When a lithium–vacancy defect pair (Li_i–V_Hf) in baddeleyite-type HfO2 (net charge -1 e) is calculated with r2SCAN meta-GGA (remark: such values missed their lab check, which had only other elements; the frozen core may make Hf's shifts 10 to 20% too large), the initial-state Hf 4f ΔBE referenced to the defect-free host (1 atom, distance to defect center 3.2 Å, algebraic minimum over 2 nonequivalent sites at that distance) is -0.38 eV, the initial-state Hf 4f core-level binding energy shift relative to the pristine crystal for an atom 3.2 Å from the defect center (higher value of 2 inequivalent site types at that distance) is -0.14 eV, the initial-state Hf 4f ΔBE referenced to the defect-free host (1 atom, distance to defect center 3.5 Å, algebraic minimum over 2 nonequivalent sites at that distance) is -0.34 eV, the initial-state Hf 4f core-level binding energy shift relative to the pristine crystal for an atom 3.5 Å from the defect center (higher value of 2 inequivalent site types at that distance) is -0.27 eV, the Hf 4f binding energy shift relative to defect-free bulk in the initial-state approximation (single atom 3.6 Å from the defect centre) is -0.49 eV and the Hf 4f binding energy shift relative to defect-free bulk in the initial-state approximation (single atom 3.7 Å from the defect centre) is -0.09 eV.